ordered Cd₀.₅Hg₀.₅Se (space group No. 31); DFT (r2SCAN); frequency of the lowest Γ-point optical mode (negative values denote imaginary frequencies) 17.60 1/cm; direction-averaged lattice contribution to the thermal conductivity at 300 K 0.863 W/(m·K); orientation-averaged phonon thermal conductivity at 300 K for isotopically pure material 0.866 W/(m·K)